DFT results

According to PBEsol, Al_Ti in the TiN(001)/a-ZrO₂/TiN(001) stack with 5.2 excess O per nm² (in the electrode's outer plane at interface 1, at a site bonded to 5 N + 1 O, 8.6×10¹³ per cm²) (remark: one site in one model; not checked against measurements) has a defect formation energy with EF at the electrode's Fermi level, referenced to bulk fcc Al and hcp Ti of 1.65 eV.